{"formula": "NaPbCd₂Cl₈", "sg": "P2/m", "xc": "HSE06 hybrid DFT", "theoretical band-gap energy [eV]": 0.17}
{"formula": "chalcopyrite silver aluminum sulfide", "sg": "I4̄2d", "xc": "GW (G0W0@r²SCAN)", "theoretical band-gap energy [eV]": 3.44, "expt.": "band gap = 3.13 eV (chalcopyrite)"}